* Sc₆Os₃RuAu₂ (#107): r2SCAN D_calc 10.70 g/cm³, ⟨d_NN⟩ 2.776 Å, cell length a 4.627 Å, lattice parameter c 19.37 Å, average distance from Ru to its 8 nearest neighbors 2.777 Å, average distance from Os to its 8 nearest neighbors 2.776 Å
* Ca₂NF (#166): r2SCAN D_calc 3.072 g/cm³, ⟨d_NN⟩ 2.436 Å, cell length a 3.519 Å, lattice parameter c 17.11 Å, average distance from the Ca site to its 6 nearest neighbors 2.486 Å